First-principles data

amorphous InGaZnO₄ (a-InGaZnO₄), Zn atom (bonded to 5 O; 2.42 Å from the defect) at an O vacancy (charge +2; the missing O was bonded to 1 In and 3 Zn; nearest metals Zn at 2.0 Å, In at 2.2 Å, Zn at 2.4 Å, Zn at 2.7 Å and Zn at 3.3 Å); r²SCAN (remark: such values missed their lab check; a learned potential made the glass; includes a lasting rearrangement of the glass); ⁶⁷Zn NMR quadrupolar coupling parameter C_Q -22.6 MHz; electric-field-gradient (EFG) asymmetry η 0.45